First-principles data

PBE run on Ag2Na2OTe (space group Cmm2), (100) slab, 12.2 Å film finished: E_vac − E_VBM = 4.32 eV
PBEsol run on CdHgSSe (space group R3m), (11-20) slab, 8.5 Å film finished: E_vac − E_VBM = 5.63 eV
PBEsol run on Sc2TaNbO8 (space group Immm), (001) slab, 6.8 Å film finished: E_vac − E_VBM = 7.07 eV
RPBE run on zinc-blende AlN, (110) slab, 14.0 Å film finished: E_vac − E_VBM = 5.57 eV; vs experimental value: AlN (P63mc): ionisation energy 9.5 eV (air-exposed epitaxial film, unchanged after sputter and anneal, synchrotron ARUPS)